orthorhombic SiPt (Pmma, #51); TPSS (remark: doubtful); mean Fermi velocity ⟨vF⟩: 6.523 10⁵ m/s